{"formula": "Nb2SiAs", "sg": "P63/mmc", "xc": "r2SCAN", "density of states within about 0.2 eV of the Fermi level [states/eV per atom]": 0.395}
{"formula": "NbTaB2", "sg": "P4/mmm", "case": "same cell size and shape as NbTaC2", "xc": "LDA", "density of states within about 0.2 eV of the Fermi level [states/eV per atom]": 0.194, "mean Fermi velocity [10⁵ m/s]": 5.866}
{"formula": "FeCoNi", "sg": "I4mm", "xc": "r2SCAN", "density of states within about 0.2 eV of the Fermi level [states/eV per atom]": 0.818, "mean Fermi velocity [10⁵ m/s]": 3.254, "spin polarisation near the Fermi level [%]": -68.75, "largest spin moment on one atom [μB]": 2.891}
{"formula": "GeTe", "sg": "P63/mmc", "xc": "LAK", "remark": "doubtful", "density of states within about 0.2 eV of the Fermi level [states/eV per atom]": 0.106}
{"formula": "FeIrPtNi", "sg": "P2/m", "xc": "LDA", "remark": "not the ground state", "density of states within about 0.2 eV of the Fermi level [states/eV per atom]": 1.228, "mean Fermi velocity [10⁵ m/s]": 3.261, "spin polarisation near the Fermi level [%]": -16.36, "largest spin moment on one atom [μB]": 2.478}
{"formula": "CoCu", "sg": "Cmmm", "xc": "PBE", "density of states within about 0.2 eV of the Fermi level [states/eV per atom]": 0.963, "mean Fermi velocity [10⁵ m/s]": 3.272, "spin polarisation near the Fermi level [%]": -65.43, "largest spin moment on one atom [μB]": 1.637}
{"formula": "Na2CuBi", "sg": "Fm-3m", "case": "external pressure of 8 GPa", "xc": "PBEsol", "density of states within about 0.2 eV of the Fermi level [states/eV per atom]": 0.392, "mean Fermi velocity [10⁵ m/s]": 6.449}
{"formula": "VSiC2", "sg": "P3m1", "xc": "PBEsol", "density of states within about 0.2 eV of the Fermi level [states/eV per atom]": 0.418}
{"formula": "LaFeO3", "sg": "Pm-3m", "case": "at 3 GPa", "xc": "LDA", "density of states within about 0.2 eV of the Fermi level [states/eV per atom]": 0.500, "spin polarisation near the Fermi level [%]": -66.34, "largest spin moment on one atom [μB]": 2.253, "experiment": "LaFeO3 (Pnma) at ambient pressure: ordered moment = 4.6 μB (for Fe)"}
{"formula": "Nb2W3C2N3", "sg": "P-6m2", "case": "(0001) biaxial strain, ε = +2%", "xc": "PBE", "density of states within about 0.2 eV of the Fermi level [states/eV per atom]": 0.273, "energy relative to the unstrained cell [meV/atom]": 19.48, "mean in-plane stress, positive in tension [GPa]": 14.13}
{"formula": "gamma-Nb4N3", "sg": "I4/mmm", "case": "(001) biaxial strain, ε = +3%", "xc": "PW91", "density of states within about 0.2 eV of the Fermi level [states/eV per atom]": 0.432}
{"formula": "Rb4Sb3Br3", "sg": "Cm", "xc": "PBEsol", "density of states within about 0.2 eV of the Fermi level [states/eV per atom]": 0.432}